Simulation summary

binary-encounter-Bethe (BEB) theory on G0W0 levels//ωB97X-D3(BJ) run on gaseous Te(OEt)2, name: diethoxotellurium (remark: not checked against measurements) finished: electron ionization (EI) cross-section peak energy = 73 eV
binary-encounter-Bethe (BEB) theory on G0W0 levels//ωB97X-D3(BJ) run on gaseous PN, name: phosphorus mononitride (remark: not checked against measurements) finished: electron ionization (EI) cross-section peak energy = 71 eV
binary-encounter-Bethe (BEB) theory on G0W0 levels//ωB97X-D3(BJ) run on gaseous triazole, name: 1,2,4-triazole (remark: not checked against measurements) finished: electron ionization (EI) cross-section peak energy = 82 eV
binary-encounter-Bethe (BEB) theory on G0W0 levels//ωB97X-D3(BJ) run on gaseous Si(CF3)4, name: tetrakis(trifluoromethyl)silane (remark: not checked against measurements) finished: electron ionization (EI) cross-section peak energy = 117 eV
binary-encounter-Bethe (BEB) theory on G0W0 levels//ωB97X-D3(BJ) run on gaseous SrH, name: strontium monohydride (remark: not checked against measurements) finished: electron ionization (EI) cross-section peak energy = 29 eV
binary-encounter-Bethe (BEB) theory on G0W0 levels//ωB97X-D3(BJ) run on gaseous AlCl2(AsH3), name: (arsine)dichloroaluminium (remark: not checked against measurements) finished: electron ionization (EI) cross-section peak energy = 60 eV
binary-encounter-Bethe (BEB) theory on G0W0 levels//ωB97X-D3(BJ) run on gaseous Zn(SMe)2, name: bis(methanethiolato)zinc (remark: not checked against measurements) finished: electron ionization (EI) cross-section peak energy = 68 eV
binary-encounter-Bethe (BEB) theory on G0W0 levels//ωB97X-D3(BJ) run on gaseous ZnCl2(NHMe2), name: dichloro(dimethylamine)zinc (remark: not checked against measurements) finished: electron ionization (EI) cross-section peak energy = 78 eV
binary-encounter-Bethe (BEB) theory on G0W0 levels//ωB97X-D3(BJ) run on gaseous GeH3(NEtMe), name: (ethylmethylamino)germane (remark: not checked against measurements) finished: electron ionization (EI) cross-section peak energy = 70 eV
binary-encounter-Bethe (BEB) theory on G0W0 levels//ωB97X-D3(BJ) run on gaseous Si(CH2tBu)Cl3, name: trichloro(neopentyl)silane (remark: not checked against measurements) finished: electron ionization (EI) cross-section peak energy = 70 eV
binary-encounter-Bethe (BEB) theory on G0W0 levels//ωB97X-D3(BJ) run on gaseous SbOBr, name: bromooxoantimony (remark: not checked against measurements) finished: electron ionization (EI) cross-section peak energy = 66 eV
binary-encounter-Bethe (BEB) theory on G0W0 levels//ωB97X-D3(BJ) run on gaseous Si(GeH3)(NMe2)3, name: tris(dimethylamino)(germyl)silane (remark: not checked against measurements) finished: electron ionization (EI) cross-section peak energy = 70 eV
binary-encounter-Bethe (BEB) theory on G0W0 levels//ωB97X-D3(BJ) run on gaseous Ge(OMe), name: methoxogermanium (remark: not checked against measurements) finished: electron ionization (EI) cross-section peak energy = 67 eV
binary-encounter-Bethe (BEB) theory on G0W0 levels//ωB97X-D3(BJ) run on gaseous BCl2(OiPr), name: dichloro(isopropoxy)borane (remark: not checked against measurements) finished: electron ionization (EI) cross-section peak energy = 76 eV
binary-encounter-Bethe (BEB) theory on Hartree-Fock orbitals with an ωB97M-V threshold run on gaseous PH2(hmds), name: (bis(trimethylsilyl)amino)phosphine (remark: not checked against measurements) finished: electron ionization (EI) cross-section peak energy = 70 eV
binary-encounter-Bethe (BEB) theory on G0W0 levels//ωB97X-D3(BJ) run on gaseous TMDSO, name: 1,1,3,3-tetramethyldisiloxane (remark: not checked against measurements) finished: electron ionization (EI) cross-section peak energy = 71 eV
binary-encounter-Bethe (BEB) theory on G0W0 levels//ωB97X-D3(BJ) run on gaseous GeCl2(NMe2), name: dichloro(dimethylamido)germanium (remark: not checked against measurements) finished: electron ionization (EI) cross-section peak energy = 68 eV
binary-encounter-Bethe (BEB) theory on G0W0 levels//ωB97X-D3(BJ) run on gaseous GaBr3(NHMe2), name: tribromo(dimethylamine)gallium (remark: not checked against measurements) finished: electron ionization (EI) cross-section peak energy = 67 eV
binary-encounter-Bethe (BEB) theory on G0W0 levels//ωB97X-D3(BJ) run on gaseous PbI2, name: lead diiodide (remark: not checked against measurements; too low, as an outer core shell is left out) finished: electron ionization (EI) cross-section peak energy = 49 eV
binary-encounter-Bethe (BEB) theory on G0W0 levels//ωB97X-D3(BJ) run on gaseous Pb(OH)2, name: dihydroxolead (remark: not checked against measurements; too low, as an outer core shell is left out) finished: electron ionization (EI) cross-section peak energy = 76 eV
binary-encounter-Bethe (BEB) theory on G0W0 levels//ωB97X-D3(BJ) run on gaseous Sn(iPr), name: isopropyltin (remark: not checked against measurements) finished: electron ionization (EI) cross-section peak energy = 60 eV
binary-encounter-Bethe (BEB) theory on G0W0 levels//ωB97X-D3(BJ) run on gaseous SrMe, name: methylstrontium (remark: not checked against measurements) finished: electron ionization (EI) cross-section peak energy = 42 eV
binary-encounter-Bethe (BEB) theory on G0W0 levels//ωB97X-D3(BJ) run on gaseous CF2ClCF2Cl, name: 1,2-dichlorotetrafluoroethane (remark: not checked against measurements) finished: electron ionization (EI) cross-section peak energy = 96 eV
binary-encounter-Bethe (BEB) theory on G0W0 levels//ωB97X-D3(BJ) run on gaseous CH2OMe, name: methoxymethyl radical (remark: not checked against measurements) finished: electron ionization (EI) cross-section peak energy = 80 eV
binary-encounter-Bethe (BEB) theory on G0W0 levels//ωB97X-D3(BJ) run on gaseous AlH(NCO), name: hydrido(isocyanato)aluminium (remark: not checked against measurements) finished: electron ionization (EI) cross-section peak energy = 73 eV
binary-encounter-Bethe (BEB) theory on G0W0 levels//ωB97X-D3(BJ) run on gaseous CHBrI2, name: bromodiiodomethane (remark: not checked against measurements) finished: electron ionization (EI) cross-section peak energy = 57 eV
binary-encounter-Bethe (BEB) theory on G0W0 levels//ωB97X-D3(BJ) run on gaseous BEt, name: ethylboron (remark: not checked against measurements) finished: electron ionization (EI) cross-section peak energy = 68 eV
binary-encounter-Bethe (BEB) theory on G0W0 levels//ωB97X-D3(BJ) run on gaseous GaMeEt, name: ethyl(methyl)gallium (remark: not checked against measurements) finished: electron ionization (EI) cross-section peak energy = 70 eV
binary-encounter-Bethe (BEB) theory on G0W0 levels//ωB97X-D3(BJ) run on gaseous InH(OH2), name: aquahydridoindium (remark: not checked against measurements) finished: electron ionization (EI) cross-section peak energy = 71 eV
binary-encounter-Bethe (BEB) theory on G0W0 levels//ωB97X-D3(BJ) run on gaseous OAc, name: the neutral radical of the acetato ligand (remark: not checked against measurements) finished: electron ionization (EI) cross-section peak energy = 90 eV
binary-encounter-Bethe (BEB) theory on G0W0 levels//ωB97X-D3(BJ) run on gaseous InH(NH2), name: amidohydridoindium (remark: not checked against measurements) finished: electron ionization (EI) cross-section peak energy = 72 eV
binary-encounter-Bethe (BEB) theory on G0W0 levels//ωB97X-D3(BJ) run on gaseous SeO(OH), name: hydroxooxoselenium (remark: not checked against measurements) finished: electron ionization (EI) cross-section peak energy = 84 eV